Simulation summary

[r2SCAN+rVV10] vacuum-separated HfO2 (110) slab containing 6 cation planes and constructed from the tetragonal structure (space group P42/nmc), indexed on a 3.6 × 3.6 × 5.2 Å cell, with 4 H2O taken up on each face per 26 Å² cell (remark: not checked against measurements): energy relative to the bulk monoclinic (P21/c) phase and free H2O at 0 K = -194.5 meV per cation, energy of the crystal that it was cut from relative to the bulk monoclinic (P21/c) phase = 127.8 meV per cation
[r2SCAN on r2SCAN+rVV10 geometries] a free-standing (100) film of 6 cation layers cut from monoclinic (P21/c) ZrO2, with 3 H2O taken up on each face per 28 Å² cell (remark: not checked against measurements): energy relative to the bulk monoclinic (P21/c) phase and free H2O at 0 K = -124.6 meV per cation
[one-shot HSE06 on r2SCAN+rVV10 orbitals and geometries] vacuum-separated Hf0.5Zr0.5O2 (112) slab containing 8 cation planes and constructed from the tetragonal structure (space group P42/nmc), indexed on a 3.6 × 3.6 × 5.2 Å cell, Hf and Zr in alternate planes, with 4 H2O taken up on each face per 37 Å² cell (remark: not checked against measurements; it may have no barrier to the lower form; only metastable): energy relative to the bulk monoclinic (P21/c) phase and free H2O at 0 K = 10.7 meV per cation